DFT results

## tetragonal Ca<sub>2</sub>TiPt<sub>3</sub>Si<sub>4</sub> in P-4m2, tetragonal
r2SCAN results
absorption of a small sphere in water (400 to 700 nm): 22 μm²/μm³
absorption of a small sphere in water (700 to 1350 nm): 5.8 μm²/μm³

## tetragonal SrLaMg<sub>2</sub> in P4/mmm, tetragonal
r2SCAN results
absorption of a small sphere in water (400 to 700 nm): 26 μm²/μm³
absorption of a small sphere in water (700 to 1350 nm): 6.5 μm²/μm³

## tetragonal Nd<sub>2</sub>MgCu<sub>2</sub> in P4/mbm, tetragonal
r2SCAN results
absorption of a small sphere in water (400 to 700 nm): 22 μm²/μm³
absorption of a small sphere in water (700 to 1350 nm): 5.5 μm²/μm³

## rhombohedral Ba<sub>2</sub>Zn<sub>17</sub> in R-3m, rhombohedral
r2SCAN results
absorption of a small sphere in water (400 to 700 nm): 9.1 μm²/μm³
absorption of a small sphere in water (700 to 1350 nm): 3.1 μm²/μm³

## orthorhombic HfPtZn<sub>2</sub> in Cmcm, orthorhombic
r2SCAN results
absorption of a small sphere in water (400 to 700 nm): 17 μm²/μm³
absorption of a small sphere in water (700 to 1350 nm): 5.2 μm²/μm³

## hexagonal SrLaGa<sub>4</sub> in P6/mmm, hexagonal
r2SCAN results
absorption of a small sphere in water (400 to 700 nm): 14 μm²/μm³
absorption of a small sphere in water (700 to 1350 nm): 5.5 μm²/μm³

## monoclinic HfPdAu in C2/m, monoclinic
r2SCAN results
absorption of a small sphere in water (400 to 700 nm): 9.4 μm²/μm³
absorption of a small sphere in water (700 to 1350 nm): 7.8 μm²/μm³

## LaAg2GaSn in P4/nmm
r2SCAN results
absorption of a small sphere in water (400 to 700 nm): 20 μm²/μm³
absorption of a small sphere in water (700 to 1350 nm): 7.1 μm²/μm³

## trigonal U<sub>2</sub>PN<sub>2</sub> in P-3m1, trigonal
r2SCAN results
absorption of a small sphere in water (400 to 700 nm): 9.8 μm²/μm³
absorption of a small sphere in water (700 to 1350 nm): 5.6 μm²/μm³

## tetragonal VCuZn<sub>2</sub> in P4/mmm, tetragonal
r2SCAN results
absorption of a small sphere in water (400 to 700 nm): 12 μm²/μm³
absorption of a small sphere in water (700 to 1350 nm): 5.6 μm²/μm³

## hexagonal SrAu<sub>3</sub>Zn<sub>2</sub> in P6/mmm, hexagonal
r2SCAN results
absorption of a small sphere in water (400 to 700 nm): 35 μm²/μm³
absorption of a small sphere in water (700 to 1350 nm): 2.0 μm²/μm³

## monoclinic Sc<sub>6</sub>GaAs<sub>2</sub>Se<sub>3</sub> in C2/m, monoclinic
r2SCAN results
absorption of a small sphere in water (400 to 700 nm): 17 μm²/μm³
absorption of a small sphere in water (700 to 1350 nm): 9.1 μm²/μm³

## PdPtAuIn in F-43m
r2SCAN results
absorption of a small sphere in water (400 to 700 nm): 27 μm²/μm³
absorption of a small sphere in water (700 to 1350 nm): 5.3 μm²/μm³

## monoclinic La<sub>2</sub>PdPtCu in P2<sub>1</sub>/m, monoclinic
r2SCAN results
absorption of a small sphere in water (400 to 700 nm): 17 μm²/μm³
absorption of a small sphere in water (700 to 1350 nm): 6.7 μm²/μm³

## orthorhombic Ba<sub>3</sub>Zn<sub>3</sub>Si<sub>2</sub> in Cmcm, orthorhombic
r2SCAN results
absorption of a small sphere in water (400 to 700 nm): 20 μm²/μm³
absorption of a small sphere in water (700 to 1350 nm): 6.1 μm²/μm³

## orthorhombic LaAgZn in Pnma, orthorhombic
r2SCAN results
absorption of a small sphere in water (400 to 700 nm): 28 μm²/μm³
absorption of a small sphere in water (700 to 1350 nm): 4.3 μm²/μm³

## tetragonal YNiIn<sub>6</sub> in P4/mmm, tetragonal
r2SCAN results
absorption of a small sphere in water (400 to 700 nm): 10 μm²/μm³
absorption of a small sphere in water (700 to 1350 nm): 4.1 μm²/μm³

## tetragonal Y<sub>2</sub>AgAu in P4/mmm, tetragonal
r2SCAN results
absorption of a small sphere in water (400 to 700 nm): 33 μm²/μm³
absorption of a small sphere in water (700 to 1350 nm): 6.8 μm²/μm³

## Ni4AuZn5 in P4/mmm
r2SCAN results
absorption of a small sphere in water (400 to 700 nm): 23 μm²/μm³
absorption of a small sphere in water (700 to 1350 nm): 4.9 μm²/μm³

## SrLa2Pd9 in R-3m
r2SCAN results
absorption of a small sphere in water (400 to 700 nm): 15 μm²/μm³
absorption of a small sphere in water (700 to 1350 nm): 4.5 μm²/μm³

## tetragonal Ca<sub>2</sub>RhPd in P4/mmm, tetragonal
r2SCAN results
absorption of a small sphere in water (400 to 700 nm): 36 μm²/μm³
absorption of a small sphere in water (700 to 1350 nm): 5.2 μm²/μm³

## Mg7Ga in P-6m2
r2SCAN results
absorption of a small sphere in water (400 to 700 nm): 4.9 μm²/μm³
absorption of a small sphere in water (700 to 1350 nm): 1.4 μm²/μm³

## tetragonal La<sub>2</sub>MgPd<sub>3</sub>As<sub>4</sub> in P-4m2, tetragonal
r2SCAN results
absorption of a small sphere in water (400 to 700 nm): 14 μm²/μm³
absorption of a small sphere in water (700 to 1350 nm): 7.7 μm²/μm³

## monoclinic HfGa<sub>4</sub>Al in P2<sub>1</sub>/m, monoclinic
r2SCAN results
absorption of a small sphere in water (400 to 700 nm): 7.8 μm²/μm³
absorption of a small sphere in water (700 to 1350 nm): 2.9 μm²/μm³

## orthorhombic Ru<sub>2</sub>Ir in Cmcm, orthorhombic
r2SCAN results
absorption of a small sphere in water (400 to 700 nm): 5.6 μm²/μm³
absorption of a small sphere in water (700 to 1350 nm): 3.1 μm²/μm³

## hexagonal CaAl<sub>2</sub>Si<sub>2</sub> in P6<sub>3</sub>/mmc, hexagonal
r2SCAN results
absorption of a small sphere in water (400 to 700 nm): 5.3 μm²/μm³
absorption of a small sphere in water (700 to 1350 nm): 1.6 μm²/μm³

## Nb2Fe3Ru in P63/mmc
r2SCAN results
absorption of a small sphere in water (400 to 700 nm): 10 μm²/μm³
absorption of a small sphere in water (700 to 1350 nm): 3.2 μm²/μm³

## tetragonal Ca<sub>2</sub>ScRh<sub>4</sub>As<sub>3</sub> in P-4m2, tetragonal
r2SCAN results
absorption of a small sphere in water (400 to 700 nm): 15 μm²/μm³
absorption of a small sphere in water (700 to 1350 nm): 7.1 μm²/μm³

## Pd6Ag5Au in C2/m
r2SCAN results
absorption of a small sphere in water (400 to 700 nm): 20 μm²/μm³
absorption of a small sphere in water (700 to 1350 nm): 5.6 μm²/μm³

## hexagonal Sr<sub>2</sub>Ag<sub>2</sub>BiSb in P-6m2, hexagonal
r²SCAN+rVV10 results
absorption of a small sphere in water (400 to 700 nm): 11 μm²/μm³
absorption of a small sphere in water (700 to 1350 nm): 1.4 μm²/μm³

## hexagonal EuSi<sub>2</sub> in P6/mmm, hexagonal
r2SCAN results
absorption of a small sphere in water (400 to 700 nm): 24 μm²/μm³
absorption of a small sphere in water (700 to 1350 nm): 3.4 μm²/μm³

## tetragonal NbWMo<sub>6</sub> in P4/mmm, tetragonal
r2SCAN results
absorption of a small sphere in water (400 to 700 nm): 9.7 μm²/μm³
absorption of a small sphere in water (700 to 1350 nm): 4.0 μm²/μm³